Simulation summary

| Formula | Symmetry | System | Functional | Remark | Result |
|---|---|---|---|---|---|
| wurtzite GaN | - | nickel in an interstitial position (Ni$_{\mathrm{i}}$), ground-state configuration along the migration path | DFT (r2SCAN) | not checked against measurements | relaxation volume in charge state 0 13.1 Å³ |
| rocksalt TaC | - | defect pair of oxygen at the carbon position and a carbon monovacancy (O$_{\mathrm{C}}$–V$_{\mathrm{C}}$), ground-state configuration along the migration path | DFT-PBEsol | not checked against measurements | relaxation volume -0.8 Å³ |
| monoclinic ZrO$_2$ | - | carbon in an interstitial position (C$_{\mathrm{i}}$), most stable configuration of each charge state | DFT (r2SCAN) | not checked against measurements | relaxation volume in charge state +4 with the Fermi level at the valence band maximum 17.7 Å³; relaxation volume at charge +4, Fermi level at the bottom of the conduction band 18.2 Å³; gradient of formation energy against tensile biaxial strain, (001) plane, charge +4, p-type limit (E$_F$ at VBM) 20 meV/%; first derivative of the defect formation energy with respect to tensile strain, [100] uniaxial stress, q = +4, Fermi level pinned at the top of the valence band -67 meV/% |
| Pd$_2$Al$_3$ | P$\bar{3}$m1 | oxygen in an interstitial position (O$_{\mathrm{i}}$) | DFT (r2SCAN) | - | ΔV$_{rel}$, 180-site supercell 9.6 Å³; separation between the defect atom and its nearest Al neighbour 1.74 Å; Bader net charge of the oxygen atom forming the defect -1.57 e |